r2SCAN+D3 gives Li3NiCoMnO6 (space group C2) a calculated band gap of 1.69 eV.
r2SCAN0 gives Zn2In2S5 (space group R3m) a calculated band gap of 1.66 eV. In experiments on Zn2In2S5 (R3m), the band gap is 2.5 eV (IIIa, 300 K, direct, E perpendicular to c, reflection).